First-principles data

r2SCAN with a full core hole gives an O atom (neighbours Ga at 1.86 Å (which has 4 O), Ga at 1.89 Å (4 O), In at 2.17 Å (4 O); 2.4 Å from the defect) at an O vacancy (charge 0; the missing O was bonded to 2 In and 1 Ga; nearest metals In at 1.4 Å, In at 2.3 Å, Ga at 2.4 Å, In at 3.1 Å and Zn at 3.2 Å) in amorphous InGaZnO4 quenched at 3 K/ps (remark: such values missed their lab check; a learned potential made the glass) a chemical shift of the O K absorption edge onset vs. the same atom with the defect absent of -0.35 eV and an O K-edge XAS centroid shift vs. the same atom in the defect-free structure of 0.17 eV.
r2SCAN+rVV10 gives one Pb atom on free-standing monolayer 1H-MoS2 with Re in place of one Mo (where it lands, in a periodic sheet of 81 atoms) (remark: the spin state depends on the k-mesh) an ε_HOMO relative to E_vac on the atom's side of -4.30 eV and a LUMO level, with the atom-side vacuum level as zero of -4.14 eV.
RPBE//r2SCAN+rVV10 gives the reaction ZrH2* + F* + H2(g) → ZrH3* + HF(g) at the added Zr atom (originally bonded to 6 F) on (100) surface of β-ZrF4 with one ZrF4 unit added (1.54 nm² cell) (remark: not checked against measurements) an energy change on ligand uptake of 1.65 eV.
r2SCAN ΔSCF on r2SCAN+rVV10 geometries gives an N atom (bonded to 2 C and Hf; N-C 1.45 to 1.46 Å, N-Hf 2.06 Å) of intact adsorbed Hf(NEtMe)4 on bare Cu(111) (coverage 0.67 per nm²) (remark: not checked against measurements) an initial-state part of the N 1s shift (relative to N bonded to 2 C and Hf in gaseous Hf(NEtMe)4, after adding the adsorbate-free surface's work function) of 1.48 eV.
r2SCAN predicts that the Ga self-interstitial (Ga_i) in 3C-GaP (net spin 1 μB at charge 0 and 0 μB at charge -1) (remark: one charge is never the lowest (negative U); this method missed its lab check) has a trap level Et − Ev (-/0) of 1.34 eV and a trap depth Ec − Et (-/0) of 0.50 eV.
r2SCAN with HSE06 band edges + a polaron self-interaction correction gives Be on Mg's site in MgAl2O4 spinel (Fd-3m) (remark: the host's gap may be too narrow) a trap level Et − Ev (0/+) of 1.16 eV and a trap depth Ec − Et (0/+) of 6.02 eV.
PBEsol gives zinc blende Al0.75Sc0.25N with Ca on 4.17% of the cation sites and Hf on 4.17% of the cation sites (stress-free, one quasi-random Al32Sc12Hf2Ca2N48 cell) (remark: not checked against measurements) a ΔE relative to wurtzite of 118.2 meV per formula unit.
LDA predicts that an SnS-type monolayer of GeSe (in a form that is relaxed from a start with the two planes slid opposite ways, and the metals close together between the chalcogens, on the polar form's lattice) (remark: not checked against measurements; the gap closes, so it's sensitive to the k-mesh) has a relative energy E_rel with the polar configuration as reference of 142.74 meV per 4-atom cell.
RPBE on r2SCAN geometries predicts that Sb at a substitutional site (Sb_Ag) in cubic Ag (Fm-3m) (remark: not checked against measurements) has a solution energy of Sb relative to bulk Sb of 0.27 eV.
HISS gives Si on Hf's site near the interface of HfO2 on Si(001) (3.5 Å into the amorphous HfO2 from interface 1, the upper (001) face of Si against HfO2, at a site bonded to 8 O) (remark: one site in one model; shallow levels aren't counted) a stable defect charge state q from VBM to CBM of Si of 0.00 e.
r2SCAN+rVV10 predicts that the band of the Mo-O stretch of O bonded to Mo and Si (mixed with the Si-O stretch of O bonded to Mo and Si; one mode per cell) at the reacting site before the step O-MoCl4* + N2H4 → O-MoCl3(NHNH2)* + HCl (earlier: MoCl5 binds at O-H and loses Cl as HCl) on OH-terminated α-cristobalite SiO2(101) with 4.9 single Si-OH groups per nm² (1.6 nm² cell) has a mean bond distance of the stretching bonds of 1.791 Å, an axial component of the bond's Cartesian interatomic force constant of 28.7 eV/Å² and a contribution of the assigned motion to the band of 40 %.
HSE06 gives Ca incorporated on the Y sublattice adjacent to Ca incorporated on the Y sublattice (Ca_Y–Ca_Y) in bixbyite Y2O3 (charge -1, spin 1/2, on the Y site with 6 O at a mean 2.28 Å and the Y site with 6 O at a mean 2.28 Å, about C1 symmetry, nucleus: Ca with 6 O at 2.24 to 2.63 Å, part of the defect, 2.63 Å from the atom with the most spin) (remark: this charge is never the stable one; the isotropic part lacks core polarization) a ⁴³Ca hyperfine tensor eigenvalue of smallest absolute value of 2.29 MHz, a Ca-43 hyperfine principal value with the intermediate modulus of 5.20 MHz and a ⁴³Ca principal hyperfine constant A3 (largest in magnitude) of 5.23 MHz.